DFT results

| compound | space group | system | method | total boron spin population [electrons] | total beryllium spin population [electrons] | total nitrogen spin population [electrons] |
|---|---|---|---|---|---|---|
| h-BN | P63/mmc | B on N's site next to Be on B's site, at the measured lattice, charge 0, spin 1/2, about Cs symmetry | HSE06 | 0.72 | 0.09 | 0.19 |